First-principles data

[r2SCAN] HfTi2Mo3C6 (space group R3m): density ρ = 8.35 g/cm3, decomposition energy ΔE_d (compound minus competing phases) = 35 meV atom⁻¹, atomisation energy per atom = 7.12 eV/atom, DOS at the Fermi level = 0.15 per eV per atom
[r2SCAN] AgAu3Sc4O8 (space group P6_3/mmc), (21-30) facet: γ_surf = 1.48 J m-2
[RPBE] Co12Ni9Te4 (space group P4mm), (001) facet: RPBE ΔE_ads(*H) = 0.09 eV, RPBE ΔE_ads(*O) = 2.56 eV, ΔE_H* − ΔE_O* (RPBE) = -2.46 eV
[HSE06] Ac4Pd2ThTe8 (space group I-4): calculated E_g = 1.46 eV
[r2SCAN+rVV10] La2MgO2Se2 (space group P42/nmc): magnetic moment = 0.00 μB/atom
[r2SCAN] TiNb3Re2B4 (space group Pmm2), (011) facet: γ_surf = 2.88 J m-2
[r2SCAN] Mg2Sc2Zr6C3N7 (space group Pmmm): ΔE_f = -1.58 eV/atom
[r2SCAN+rVV10] NiTh2N3 (space group Immm): average volume per atom = 14.1 Å³/atom
[r2SCAN] Cu3Fe2IrO6 (space group C2/m): magnetic moment = 0.00 μB/atom
[r2SCAN] dinickel germanide (Ni2Ge) (space group P-62m): incompressibility = 184 GPa
[r2SCAN+rVV10] SrCa2SnTe4 (space group R-3m): average volume per atom = 33.3 Å³/atom
[r2SCAN+rVV10] Ac2MgHfS6 (space group P2_1/c), (11-2) facet: E_vac − E_VBM = 6.02 eV